r²SCAN gives the bcc W(110) / about 10 Å of melt-quenched TiN / bcc W(110) junction (the lowest in energy of 3 small samples, listed from the bottom up, close-packed rows parallel) (remark: a learned potential made the glass; the film is partly ordered) a mean Bader partial charge of Ti in the interlayer of 1.58 e and a mean Bader partial charge of N in the interlayer of -1.73 e.